Computed values

| compound | space group | system | method | wavenumber of the lowest-lying optical phonon at the Brillouin zone centre (negative if imaginary) [cm^-1] |
|---|---|---|---|---|
| BeCd3S2Te2 | Pm, No. 6 | - | MACE-MPA-0 (machine-learned potential) | 34.16 |
| AlRe8Ti3 | P3m1, No. 156 | - | MACE-MPA-0 (machine-learned potential) | 49.80 |
| C12H16Cl4N2O6Pt | P-1, No. 2 | at 2 GPa | PET-MAD-S 1.6+D3(BJ) (machine-learned potential) | 56.85 |
| Pd3CoGe2 | P3m1, No. 156 | - | PET-OMat-S (machine-learned potential) | 46.60 |